Calculated properties

Q: What does ωB97M-V//ωB97X-D3(BJ) give for the gas-phase dissociation BMe2(NCO)⁻ → BMe(NCO) + CH3⁻ (remark: not checked against measurements; the ion is at best metastable)?
A: The 0 K dissociation energy is 4.07 eV.

Task: estimate the harmonic transition-state theory on r2SCAN+rVV10//rev-vdW-DF2 result for the reaction Rh(chd)* + O* → Rh(cyclo[CH2CHCHCHCHCH])* + OH* on Rh(211) (chd: 1,3-cyclohexadiene) (remark: the same calculation in rev-vdW-DF2 missed its lab check on barriers; the slab's lower magnetic state isn't used).
Answer: log10 of the forward rate coefficient in s⁻¹ per surface site at 200 °C, for unit coverages of the reactants -0.6, log10 of the forward rate coefficient in s⁻¹ per surface site at 300 °C, for unit coverages of the reactants 1.9, log10 of the forward rate coefficient in s⁻¹ per surface site at 400 °C, for unit coverages of the reactants 3.6 and base-10 logarithm of the per-site reverse rate constant in s⁻¹ at 300 °C and unit coverages -3.8

Q: What does DFT-PBEsol give for (Mg, Hf)-codoped wurtzite AlN (12.5% and 12.5% of cation sites, respectively) with alternating doped and undoped basal planes (σ = 0, Al36Mg6Hf6N48 supercell) (remark: not checked against measurements)?
A: The a-axis lattice parameter is 3.202 Å and the unit-cell parameter c is 5.062 Å.

Task: estimate the harmonic transition-state theory on rev-vdW-DF2 result for the reaction CHOH* → COH* + H* on Si-terminated PtSi(011) (axes b < a < c) (remark: this method missed its lab check on barriers).
Answer: base-10 logarithm of the forward reaction rate constant in s⁻¹ at 200 °C -1.9, base-10 logarithm of the forward reaction rate constant in s⁻¹ at 300 °C 0.6 and base-10 logarithm of the forward reaction rate constant in s⁻¹ at 400 °C 2.5